DFT results

transition-state theory on optB88-vdW//r²SCAN+rVV10 run on NH2/NH-terminated amorphous Si3N4 (4.3 NH2/nm², 4.3 NH/nm²), WCl5 adsorbed on a full inhibitor layer of acetic acid (bound by AcOH + NH2* → C2H3O2* + NH3; 4.3 per nm²), less one molecule per cell,, supercell area 1.16 nm², p_gas = 10 Pa (remark: not checked against measurements; one patch of a glass that a learned potential made; the slab has a lower form; with estimated vibrations) finished: log10 θ_eq of the intact molecule at 400 °C, neglecting reactions = -4.1
transition-state theory on optB88-vdW//r²SCAN+rVV10 run on bare Ru(0001) surface, bis(cyclopentadienyl)dimethylhafnium adsorbed on a full inhibitor layer of pyridine (bound by pyridine → pyridine*; 2.5 per nm²), supercell area 1.57 nm², p_gas = 10 Pa (remark: not checked against measurements; with estimated vibrations) finished: log10 θ_eq of the intact molecule at 250 °C, neglecting reactions = -6.2
transition-state theory on optB88-vdW//r²SCAN+rVV10 run on amorphous SiO2 with 4.1 OH per nm², tetraisopropoxohafnium adsorbed on a full inhibitor layer of (dimethylamino)trimethylsilane (bound by SiMe3(NMe2) + H* → SiC3H9* + C2H7N; 2.8 per nm²), 1.45 nm² cell, gas at 10 Pa (remark: not checked against measurements; one patch of a glass that a learned potential made; the slab has a lower form; with estimated vibrations) finished: log10 θ_eq of the intact molecule at 250 °C, neglecting reactions = -5.5
transition-state theory on rev-vdW-DF2//r²SCAN+rVV10 run on TiN(111), with a full layer of O in the places of the next N, and H on one O in three, Hf(NO3)4 adsorbed, 0.93 nm² cell, gas at 10 Pa (remark: not checked against measurements; includes a rearrangement of the surface) finished: log10 θ_eq of the intact molecule at 250 °C, neglecting reactions = -2.1